First-principles data

HfMgTa (space group Cmme, orthorhombic) by r2SCAN meta-GGA → mean Mg Bader volume 13.6 Å³, mean Hf Bader volume 27.5 Å³, mean Ta Bader volume 19.9 Å³
As4Ba2Cu3 (space group Ibam, orthorhombic) by r2SCAN meta-GGA → K0 61 GPa
Pt3S6SnTl2 (space group P-3m1, trigonal) by r2SCAN meta-GGA → magnitude of CQ(S) 12.6 MHz, max. NQR freq. (S) 6.50 MHz
SrCaNi2As2 (space group P-3m1) by r2SCAN meta-GGA → mean Sr Bader volume 18.8 Å³, mean Ca Bader volume 13.7 Å³, mean Ni Bader volume 18.0 Å³, mean As Bader volume 26.9 Å³